{"compound": "wurtzite AlN", "system": "substitutional iridium on the aluminum site, q = -1, S = 3/2, without phonon–carrier scattering, n_def = 1×10²⁰ cm⁻³", "method": "HSE06 (partly with r2SCAN force constants) + T-matrix and Boltzmann transport", "remark": "the same calculation in r2SCAN missed its lab check on dopants that give free carriers; the defect's scattering is probably a little low; leaves out scattering by the defect's spin or reorientation", "average inverse relaxation time for phonon-defect scattering at 2 THz (force-constant change ΔK only) [ns⁻¹]": 0.54, "average inverse relaxation time for phonon-defect scattering at 3 THz (force-constant change ΔK only) [ns⁻¹]": 4.0, "average inverse relaxation time for phonon-defect scattering at 4 THz (force-constant change ΔK only) [ns⁻¹]": 51, "average inverse relaxation time for phonon-defect scattering at 6 THz (force-constant change ΔK only) [ns⁻¹]": 100, "average inverse relaxation time for phonon-defect scattering at 8 THz (force-constant change ΔK only) [ns⁻¹]": 110, "average inverse relaxation time for phonon-defect scattering at 12 THz (force-constant change ΔK only) [ns⁻¹]": 100}
{"compound": "monoclinic Ga₂O₃", "system": "substitutional sulfur on the oxygen site, O site of threefold coordination with two octahedrally coordinated Ga neighbors, +2 charge state, S displaced off the site, without scattering by free carriers, defect density 1×10^20 cm^-3", "method": "r2SCAN + T-matrix and Boltzmann transport", "remark": "this method missed its lab check on dopants that give free carriers; the defect's scattering is probably a little low", "average inverse relaxation time for phonon-defect scattering at 1.5 THz (force-constant change ΔK only) [ns⁻¹]": 4.4, "average inverse relaxation time for phonon-defect scattering at 2 THz (force-constant change ΔK only) [ns⁻¹]": 18, "average inverse relaxation time for phonon-defect scattering at 3 THz (force-constant change ΔK only) [ns⁻¹]": 93, "average inverse relaxation time for phonon-defect scattering at 4 THz (force-constant change ΔK only) [ns⁻¹]": 110, "average inverse relaxation time for phonon-defect scattering at 6 THz (force-constant change ΔK only) [ns⁻¹]": 130}